We ran LDA (VWN) on a two-dimensional crystal of gallium(II) sulfide (in-plane uniaxial ε = +6%, ⊥ shortest lattice translation, other dimensions kept constant) and found that its calculated smallest direct gap is 1.593 eV.
We ran DFT (PBE) on Al1 As2 In4 P3 in R3m and found that its unit-cell parameter a is 4.213 Å, its length of lattice vector c is 51.59 Å, its density ρ is 4.579 g/cm3, its average nearest-neighbor distance is 2.539 Å, its d_min(P–first shell) is 2.376 Å and its maximum distance from P to its first-shell neighbors is 2.582 Å.
We ran DFT (PBEsol) on HfZr3Ti2N6 in Amm2 and found that its density of states within about 0.4 eV of the Fermi energy is 0.363 states/eV per atom.
We ran DFT (PBEsol) on zinc-blende GaN in F-43m and found that its static dielectric constant ε0 is 10.5. As measured, it has a static permittivity of 9.3 (zincblende).
We ran DFT (PBEsol) on Si1 Sn1 in P63/mmc and found that its E_form is 0.32 eV per atom.
When O5 Sb1 Ta1 in I4mm (pressure: 20 GPa) is calculated with GLLB-SC, the calculated band-gap energy is 3.69 eV.
When NbP in I41md (at 4 GPa) is calculated with DFT (PBEsol), the volumetric strain is -1.878 %.
When Cd1 Hf1 Rb2 Se4 in P-6m2 (+0.75% (0001) biaxial strain) is calculated with DFT (PBE), the strain energy per atom is 0.724 meV/atom and the average in-plane stress (tensile positive) is 0.446 GPa.
We ran SevenNet-0 (machine-learned potential) on MgCu2 in Fd-3m and found that its frequency of the lowest Γ-point optical mode (negative values denote imaginary frequencies) is 88.13 cm⁻¹.
We ran DFT-LDA on Na2 O2 Pt1 in Immm (+2.4% (001) biaxial strain) (remark: without LO-TO splitting) and found that its maximum zone-center phonon frequency (no LO-TO splitting) is 562 cm⁻¹.
When Mn1 S2 Se2 W1 in P3m1 is calculated with DFT-LDA, the calculated band-gap energy is 0.00 eV.
We ran PET-MAD-S 1.6 (machine-learned potential) on C2 Mo3 N2 Nb1 in Pm and found that its E_form is -0.40 eV per atom.
When Ca2 Mg1 Mo1 O6 in I4/m is calculated with PET-OMat-S (machine-learned potential), the mean atomic volume is 11.9 Å^3/atom.
We ran PET-OMat-S (machine-learned potential) on Ge4 Ni2 Pd1 Pt1 in Pm and found that its mean atomic volume is 15.3 Å^3/atom.
When cobalt monosilicide in Pnma is calculated with DFT-LDA, the magnetic moment is 0.00 Bohr magnetons per atom.
When a two-dimensional crystal of S1 Se3 Ti2 is calculated with DFT (r2SCAN), the ionisation energy is 6.35 eV.
We ran MACE-MPA-0 (machine-learned potential) on BiIn3O6 in R3 (+1% biaxial strain in the (0001) plane) and found that its mean atomic volume is 14.2 Å^3/atom.
When body-centered cubic tantalum ((110) biaxial strain, ε∥ = +4.5%, ε⊥ = 0) is calculated with optB88-vdW, the calculated band-gap energy is 0.00 eV. In the lab, unstrained Ta (Im-3m) shows a band gap of 0 eV (a metal, no gap).
We ran DFT (PBEsol) on zinc-blende AlAs in F-43m (at 2 GPa) and found that its calculated smallest direct gap is 2.100 eV. In the lab, AlAs (F-43m) at ambient pressure shows a smallest direct gap of 3.1 eV.
When Ba5Ge3H in I4/mcm is calculated with DFT (r2SCAN) (remark: doubtful), the density of states within about 0.4 eV of the Fermi energy is 0.446 states/eV per atom.
When As1 Bi1 Li2 O6 in R3 is calculated with r²SCAN+rVV10, the calculated smallest direct gap is 2.314 eV.
We ran DFT (r2SCAN) on LiFeP in P4/nmm (-1.5% uniaxial strain along [001]) (remark: without LO-TO splitting) and found that its maximum zone-center phonon frequency (no LO-TO splitting) is 423 cm⁻¹.
We ran MACE-MPA-0 (machine-learned potential) on Ge1 Mg1 O4 Zn2 in P3m1 and found that its stiffness matrix element C11 is 139.3 GPa, its stiffness matrix element C12 is 84.14 GPa, its stiffness matrix element C13 is 57.34 GPa, its stiffness matrix element C33 is 128.0 GPa and its stiffness matrix element C44 is -108.8 GPa.
When InGa3Al2N6 in Cm is calculated with MACE-MPA-0 (machine-learned potential), the bulk modulus is 163 GPa.